DFT results

[GGA-PBEsol] titanium disilicide (Fddd), off-center S on the Ti site, lattice parameters ordered a < b < c (remark: not checked against measurements; a lower pair with a displaced host atom isn't counted; only metastable, as the same atoms are lower as a pair): formation energy relative to the most stable S site in the extreme Si-rich limit, where a native defect has zero formation energy = 0.10 eV